Calculated properties

Mg_Cu in Cu(100) (site depth 5.4 Å) by rev-vdW-DF2 -> height of the magnesium atom over the uppermost atoms of the pristine surface -5.32 Å, Mg off-centering distance 0.04 Å, shortest Mg–Cu distance 2.58 Å, AIM atomic charge q_Mg 1.49 e, maximum displacement of the host atoms 0.10 Å
Ni5Al3 (Cmmm), Ni vacancy, the 4e Ni site, with the a axis shorter than b by r2SCAN + defect scattering theory (remark: not checked against measurements) -> direction-averaged residual resistivity per atomic percent in the dilute limit 15.3 μΩ cm per at.%, dρ_0,a/dc (c → 0) 10.5 μΩ cm per at.%, b-axis residual resistivity per atomic percent in the dilute limit 24.8 μΩ cm per at.%, c-axis residual resistivity per atomic percent in the dilute limit 10.5 μΩ cm per at.%
gas-phase reaction SiH3F → SiH2 + HF by transition-state theory on PBE0-D3(BJ) (remark: not checked against measurements; the saddle lies below the separated products) -> log10 k∞ (s⁻¹) at 200 °C -24.9, log10 k∞ (s⁻¹) at 300 °C -18.0, log10 k∞ (s⁻¹) at 400 °C -13.2
bare Mo(110) versus amorphous SiO2 with 4.1 OH per nm², initial uptake of tricarbonyl(cycloheptatriene)molybdenum after the inhibitor aniline (100 Pa; a full layer wherever it stays), precursor at 10 Pa by transition-state theory on r2SCAN+rVV10 (no better than guessing on published processes) (remark: this method missed its lab check on sticking probabilities; first steps on ideal surfaces, not a film's selectivity; one patch of a glass that a learned potential made; the slab has a lower form; this approach missed its lab check on selectivity; uptake on Mo(110) is rough; uptake on SiO2 may be too low) -> decadic logarithm of the uptake rate ratio r(Mo(110))/r(SiO2) at 150 °C -15.1
a-SiO2 (4.1 OH/nm²), reaction [C5H7O2]* + MoO2Cl2 → Cl* + [C5H7O2]MoO2Cl* at a full inhibitor layer of acetylacetone (enol) (bound by Hacac → C5H7O2* + H*; 0.7 per nm²), 10 Pa gas pressure, 1.45 nm² cell by transition-state theory on rev-vdW-DF2//r2SCAN+rVV10 (remark: not checked against measurements; one patch of a glass that a learned potential made; the slab has a lower form; with estimated vibrations) -> log10 of the surface reaction rate constant relative to the adsorbed state, k in s⁻¹, T = 400 °C 1.6
amorphous InGaZnO4 of low density (5.53 g/cm³), O atom (bonded to 1 In and 3 Zn; 2.91 Å from the defect) at interstitial H (charge -1; as H on metal; nearest metals Zn at 1.7 Å, Ga at 1.8 Å, Zn at 2.2 Å, Ga at 2.9 Å and Ga at 3.1 Å) by DFT-r2SCAN (remark: such values missed their lab check; a learned potential made the glass; usually not the lowest form at this charge; the sign means little, as η is near 1) -> C_Q(¹⁷O) -1.66 MHz, asymmetry parameter η of the electric field gradient tensor 0.94
C-type Sc2O3, hydrogen interstitial (H_i), lowest-energy structure taken separately for each charge by DFT-r2SCAN (remark: not checked against measurements) -> relaxation volume ΔV_rel of the +1 charge state, Fermi energy at the valence band edge 2.6 Å^3, Ω_rel for q = +1 with E_F at the conduction-band minimum 3.9 Å^3, biaxial strain coefficient of the defect formation energy ((001) plane, tensile positive), lowest value over all orientations, charge state +1, Fermi energy at the valence-band edge -49 meV/%, largest (most positive) strain derivative of the formation energy among defect orientations, (001) biaxial tension, charge state +1, Fermi level at the valence band maximum 3 meV/%, dE_f/dε for uniaxial stress ∥ [110] (ε > 0 in tension, q = +1, E_F = E_VBM, min. over orientations) -29 meV/%, strain coefficient of the formation energy (tension positive) for uniaxial loading along [110] with free lateral relaxation, most positive over orientations, charge +1, Fermi level at E_V 11 meV/%
aqueous conversion of [In(C6H4O2)(OH)(H2O)3] (octahedral, singlet, ligand bound by 2 phenolic O) to [In(C6H4O2)(OH)(H2O)4] (pentagonal bipyramidal, singlet, ligand bound by 2 phenolic O), balanced by liquid water; ligand, in any protonation state: catecholate by ωB97M-V/SMD//B3LYP-D4 with no outer waters (remark: not checked against measurements) -> standard ΔG at 25 °C 21.4 kJ mol⁻¹